compound  space group  functional  remark  result
AgLi₂As  No. 63  r²SCAN+rVV10  -  volume 17.5 Å³ per atom
ZnNi₅Sm₃  No. 164  PBE  4f moments left out  net magnetic moment 0.00 μB per atom
KBe2F5  P31m  r2SCAN  -  volume 12.3 Å³ per atom
CuRb₂Cl₄  No. 64  r²SCAN+rVV10  -  density 3.24 g/cm³; energy above competing phases -4 meV/atom; cohesive energy 3.27 eV/atom